With rVV10, we obtain for Nb3Pd4Si4 (Immm) an average DOS within approximately ±0.4 eV of the Fermi level of 0.591 states/eV per atom.

Calculations on trigonal Ta3Mn5Co3Zn (P3m1, #156) with PBEsol yield an average DOS within approximately ±0.4 eV of the Fermi level of 1.148 states/eV per atom, a DOS spin polarization near E_F of -3.14 % and a largest single-site spin moment (m_max) of 0.633 Bohr magnetons.

Calculations on Mg2ScPd9 (R-3m) with r²SCAN yield an average DOS within approximately ±0.4 eV of the Fermi level of 0.612 states/eV per atom.

Calculations on tetragonal MnFe5Ni2 (I4/mmm, #139) with r²SCAN yield an average DOS within approximately ±0.4 eV of the Fermi level of 0.856 states/eV per atom, a DOS spin polarization near E_F of -62.05 % and a largest single-site spin moment (m_max) of 3.110 Bohr magnetons.